vdW-DF run on IrO4Pt (Cmmm) finished: average DOS within approximately ±0.2 eV of the Fermi level = 0.754 states/eV per atom